crystal; space group; system; theory; remark; result
tetragonal Pd1 Si3 Sr1 (100); I4mm, No. 107; outermost layer Pd1 Si3 Sr1, subsurface Pd1 Si3 Sr1; r²SCAN; -; WF 3.73 eV
Cr0.25Ti0.75Rh3; Pm-3m, No. 221; random mixed crystal; r²SCAN; -; "mean absolute spin magnetic moment within Ti atomic spheres 0.10 Bohr magnetons; mean absolute spin magnetic moment within Cr atomic spheres 2.61 Bohr magnetons"
zinc-blende BAs; -; interstitial Co diffusion, net charge 0, unpaired electrons: 1; r²SCAN; -; migration barrier for 3D diffusion 1.44 eV
ScGa7N8; Cm; Si on Ga's site, site 4b at 0.25 0.25 0.5; HSE06; -; "(0/+1) CTL above the VBM 3.36 eV; donor ionization energy (0/+1) 0.03 eV"
α-quartz SiO2; -; neutral O vacancy, net charge 0; CCSD(T) embedded in RPA+; this method missed its lab check; formation energy relative to ½ O2(g) 5.93 eV
orthorhombic Ca2 O4 Ti1; Pnma, No. 62; Ti antisite on the Ca site, site 4a at 0 0 0; r2SCAN with HSE06 band edges; further charges may be stable; "unpaired electron count at charge +2 0.00; unpaired electron count at charge +1 1; unpaired electron count at charge 0 2; unpaired electron count at charge -1 3"
monoclinic Al4 Ge1 O8; C2/m, No. 12; Sb substituting for Ge; HSE06; -; "(-1/+1) CTL above the VBM 4.72 eV; (-1/+1) CTL below the CBM 1.23 eV"
chalcopyrite MgGeP2; -; Ge antisite on the Mg site, in the growth that favours it most; r2SCAN with HSE06 band edges; -; energy of defect formation with the Fermi level at the gap centre 1.32 eV
In0.033B0.967P; P6_3mc, No. 186; random mixed crystal; r²SCAN; -; formation energy from the elements -0.40 eV/atom
orthorhombic Hg2 S3 Zn1; Cmc2_1, No. 36; Ni substituting for Zn; r2SCAN with HSE06 band edges; further charges may be stable; "unpaired electron count at charge +1 3; unpaired electron count at charge 0 2"
triclinic CsCa(N3)3·H2O; P-1, No. 2; N vacancy, site 2i at 0.04 0.82 0.45; r2SCAN with HSE06 band edges; -; "zero-phonon line for hole capture in charge state 0 3.49 eV; relaxation energy for hole capture in charge state 0 1.48 eV; mean phonon energy ħω for hole capture at q = 0 131 meV; ΔEb (classical, nonradiative hole capture, q = 0) 0.68 eV; PL peak position for radiative hole capture by the 0 charge state 2.01 eV; luminescence band width at 300 K for capture of a hole by the defect with charge 0 1.04 eV"
antiperovskite MgNi3C (110); -; outermost layer a half-occupied layer of Ni, subsurface MgNiC; r²SCAN; -; γ_surf 2.08 J m⁻²
cubic ordered In0.25Al0.75As; P-43m, No. 215; Al vacancy; r2SCAN with HSE06 band edges; -; "unpaired electron count at charge +3 0.00; unpaired electron count at charge +1 0.00; unpaired electron count at charge -1 2; unpaired electron count at charge -2 1; unpaired electron count at charge -3 0.00"
Ba8IrPtAu2; P2/m; (001) surface, ending in half a plane of Au over 2 Ba; r²SCAN; -; out-of-plane displacement of outer gold atoms (positive away from the slab centre) -0.13 angstrom
hexagonal antiperovskite Ba3BiN (10-10); -; outermost layer Bi, subsurface Ba, from the bulk band edges; r2SCAN+rVV10; -; valence band maximum below the vacuum level 3.31 eV
NiCoP2S6; C2; -; HSE06; -; computed bandgap in the monolayer limit 2.96 eV